{"formula": "loss of one H atom from adsorbed CH3CH2CH2CH to the Rh(211) surface, leaving CH3CH2CH2C* and H*", "xc": "RPBE//rev-vdW-DF2", "remark": "not checked against measurements", "energy of reaction with all species adsorbed separately [eV]": -0.15}
{"formula": "gas-phase addition of SiH4 to OsO4 to form OsH(O)3(SiH3O)", "xc": "transition-state theory with Eckart tunneling on PW6B95-D3(BJ)//ωB97X-D3(BJ)", "remark": "not checked against measurements; may be far slower at low pressure", "log10(k_∞/cm³ molecule⁻¹ s⁻¹) at 100 °C": -30.8, "log10(k_∞/cm³ molecule⁻¹ s⁻¹) at 200 °C": -26.9, "log10(k_∞/cm³ molecule⁻¹ s⁻¹) at 300 °C": -24.3, "log10(k_∞/cm³ molecule⁻¹ s⁻¹) at 400 °C": -22.5}
{"formula": "RhAl", "sg": "Pm-3m", "case": "free-standing 1.05 nm thick (110) film, 5 atomic layers, with 8 F atoms/nm² adsorbed in an ordered layer on the top face, 300 K, current along [001]", "xc": "DFT-r2SCAN", "remark": "not checked against measurements", "conductance per unit width in the ballistic limit (Fermi energy shifted by -0.2 eV) [G₀/nm]": 9.43, "conductance per unit width in the ballistic limit (Fermi energy shifted by -0.1 eV) [G₀/nm]": 8.55, "conductance per unit width in the ballistic limit (Fermi energy shifted by +0.1 eV) [G₀/nm]": 7.13, "conductance per unit width in the ballistic limit (Fermi energy shifted by +0.2 eV) [G₀/nm]": 6.52}
{"formula": "the gas-phase dissociative electron attachment e⁻ + 4-FC6H4NH2 → C6H5FN (SMILES [NH]c1ccc(F)cc1) + H⁻", "case": "parent molecule: 4-fluoroaniline", "xc": "B2GP-PLYP-D3(BJ)//ωB97X-D3(BJ)", "remark": "not checked against measurements; spin-contaminated", "thermochemical threshold at 0 K [eV]": 3.43}
{"formula": "ordered Mg0.5Zn0.5O", "sg": "Pmc21", "case": "As on the Zn site (As_Zn), atomically ordered alloy", "xc": "DFT-HSE06", "remark": "the host's gap may be too narrow", "trap level E_t − E_v (+3/+1) [eV]": 1.94, "trap depth E_c − E_t (+3/+1) [eV]": 1.93}
{"formula": "F segregated at the Σ3 (112)[1-10] symmetric tilt grain boundary in fcc Ir", "case": "solute at its minimum-energy site, area per solute 0.72 nm²", "xc": "DFT-r2SCAN", "shortest F-Ir distance from the solute [Å]": 2.10, "Bader charge of the F solute [e]": -0.64, "atomic volume of the F solute (Voronoi) [Å3]": 15.7}
{"formula": "the gas-phase dissociative ionization e⁻ + SiCl3(SH) → SiCl3⁺ + SH + 2 e⁻", "xc": "r2SCAN-D4//ωB97X-D3(BJ)", "remark": "not checked against measurements", "thermochemical threshold at 0 K [eV]": 11.59}
{"formula": "amorphous In-Zn-O with In:Zn = 1:3", "case": "Zn atom (bonded to 4 O; 2.45 Å from the defect) at an O vacancy holding one H (charge -1; as H on metal; the missing O was bonded to 1 In and 3 Zn; nearest metals Zn at 1.5 Å, Zn at 1.7 Å, Zn at 1.8 Å, Zn at 2.6 Å and Zn at 2.9 Å)", "xc": "DFT-r2SCAN", "remark": "such values missed their lab check; a learned potential made the glass; metals trap two of the electrons, and in HSE06 such forms are almost never as stable as charge +1", "C_Q (e²qQ/h) of ⁶⁷Zn [MHz]": 10.4, "asymmetry parameter of the nuclear quadrupole interaction": 0.10}